Sc3AlO6 [R32, #155] / SevenNet-l3i5 (machine-learned potential) / elastic constant C44 83.87 GPa / Poisson's ratio (Hill average) 0.300 / longitudinal speed of sound in a polycrystal 8.703 km/s / transverse speed of sound in a polycrystal 4.649 km/s / elastic Debye temperature 692.7 K
TaAs [I41md, #109] / DFT-PBE / elastic constant C44 89.20 GPa / Poisson's ratio (Hill average) 0.276 / longitudinal speed of sound in a polycrystal 4.989 km/s / transverse speed of sound in a polycrystal 2.775 km/s / elastic Debye temperature 353.5 K
TiTaWCo9 [P3m1] / EAM (force field) / elastic constant C44 49.48 GPa / Poisson's ratio (Hill average) 0.366 / longitudinal speed of sound in a polycrystal 5.000 km/s / transverse speed of sound in a polycrystal 2.296 km/s / elastic Debye temperature 332.6 K
InGa5P6 [P3m1] / GFN1-xTB (tight binding) / elastic constant C44 30.35 GPa
Hf2Zr2C3As [R-3m] / PET-MAD-S 1.6 (machine-learned potential) / elastic constant C44 144.8 GPa / Poisson's ratio (Hill average) 0.213 / longitudinal speed of sound in a polycrystal 6.199 km/s / transverse speed of sound in a polycrystal 3.741 km/s / elastic Debye temperature 505.6 K
L12 LaPd3 [Pm-3m] / DFT-PBE / elastic constant C44 48.63 GPa / Poisson's ratio (Hill average) 0.315 / longitudinal speed of sound in a polycrystal 4.120 km/s / transverse speed of sound in a polycrystal 2.140 km/s / elastic Debye temperature 267.6 K
Ba2TaSnO6 [P4/mmm, #123] / SevenNet-l3i5 (machine-learned potential) / elastic constant C44 69.17 GPa
Hg4Se3Te [P3m1], on the lattice of Cd4Se3Te / DFT-r2SCAN / elastic constant C44 10.14 GPa / Poisson's ratio (Hill average) 0.393 / longitudinal speed of sound in a polycrystal 2.910 km/s / transverse speed of sound in a polycrystal 1.223 km/s / elastic Debye temperature 131.9 K
Ge2Si [P3m1, #156] / PET-OMat-S (machine-learned potential) / elastic constant C44 44.37 GPa / Poisson's ratio (Hill average) 0.202 / Vickers hardness (empirical estimate) 7.505 GPa / longitudinal speed of sound in a polycrystal 5.595 km/s / transverse speed of sound in a polycrystal 3.418 km/s / elastic Debye temperature 397.7 K
In3Ga2AlP6 [P3m1, #156] / PET-OMat-S (machine-learned potential) / elastic constant C44 32.10 GPa
Hg2SnF6 [P-31m] / SevenNet-0 (machine-learned potential) / elastic constant C44 16.65 GPa / Poisson's ratio (Hill average) 0.303 / longitudinal speed of sound in a polycrystal 2.213 km/s / transverse speed of sound in a polycrystal 1.176 km/s / elastic Debye temperature 150.4 K
BaPbO2 [P4/mmm] / MACE-MPA-0 (machine-learned potential) / elastic constant C44 33.53 GPa
dhcp Mg, initial symmetry P63/mmc / EAM (force field) / elastic constant C44 14.37 GPa / Poisson's ratio (Hill average) 0.287 / longitudinal speed of sound in a polycrystal 5.915 km/s / transverse speed of sound in a polycrystal 3.234 km/s / elastic Debye temperature 379.1 K; vs experiment: Mg (hcp, P63/mmc): Poisson's ratio 0.29 (polycrystal); Mg (hexagonal, P63/mmc): Debye temperature 318 K; Mg (phase not stated): longitudinal speed of sound 5.77 km/s (polycrystal, drawn and annealed), transverse speed of sound 3.05 km/s (polycrystal, drawn and annealed)
WS3 [Pm-3m, #221] / DFT-PBE / elastic constant C44 21.10 GPa / Poisson's ratio (Hill average) 0.315 / longitudinal speed of sound in a polycrystal 5.748 km/s / transverse speed of sound in a polycrystal 2.988 km/s / elastic Debye temperature 337.2 K
NdGdV2O6 [P4/mmm] / MACE-MPA-0 (machine-learned potential) / elastic constant C44 24.69 GPa
tetragonal WO3 [P4/nmm, #129] / DFT-PBE / elastic constant C44 56.74 GPa / Poisson's ratio (Hill average) 0.256 / longitudinal speed of sound in a polycrystal 6.421 km/s / transverse speed of sound in a polycrystal 3.679 km/s / elastic Debye temperature 500.9 K; vs experiment: WO3 (phase not stated): Debye temperature 380 K (1 to 55 K, calorimetric, heat capacity)
Sc2YN3 [I4/mmm, #139] / PET-OMat-S (machine-learned potential) / elastic constant C44 138.7 GPa / Poisson's ratio (Hill average) 0.194 / longitudinal speed of sound in a polycrystal 8.547 km/s / transverse speed of sound in a polycrystal 5.267 km/s / elastic Debye temperature 741.7 K
Ru4Ge3Si [R3, #146] / PET-MAD-S 1.6+D3(BJ) (machine-learned potential) / elastic constant C44 59.66 GPa
LiMn6In3Sb3 [P-6m2, #187] / SevenNet-0 (machine-learned potential) / elastic constant C44 30.82 GPa
B4SbAs2P [P-42m, #111] / PET-OMat-S (machine-learned potential) / elastic constant C44 123.8 GPa / Poisson's ratio (Hill average) 0.158 / Vickers hardness (empirical estimate) 16.32 GPa / longitudinal speed of sound in a polycrystal 7.314 km/s / transverse speed of sound in a polycrystal 4.661 km/s / elastic Debye temperature 626.5 K
Cu2ZnGeTe4 [I-42m, #121] / DFT-r2SCAN / elastic constant C44 35.57 GPa / Poisson's ratio (Hill average) 0.292 / longitudinal speed of sound in a polycrystal 3.872 km/s / transverse speed of sound in a polycrystal 2.098 km/s / elastic Debye temperature 231.8 K
Zr4S7Se [R3m, #160] / PET-MAD-S 1.6 (machine-learned potential) / elastic constant C44 26.43 GPa / Poisson's ratio (Hill average) 0.228 / longitudinal speed of sound in a polycrystal 4.595 km/s / transverse speed of sound in a polycrystal 2.728 km/s / elastic Debye temperature 310.5 K
CrFe2Co2Ni7 [P-4m2, #115] / MACE-MPA-0 (machine-learned potential) / elastic constant C44 136.2 GPa / Poisson's ratio (Hill average) 0.275 / longitudinal speed of sound in a polycrystal 6.368 km/s / transverse speed of sound in a polycrystal 3.549 km/s / elastic Debye temperature 526.1 K
MgNi2Sn [Fm-3m, #225] / DFT-PBEsol / elastic constant C44 88.70 GPa / Poisson's ratio (Hill average) 0.318 / longitudinal speed of sound in a polycrystal 5.134 km/s / transverse speed of sound in a polycrystal 2.652 km/s / elastic Debye temperature 365.6 K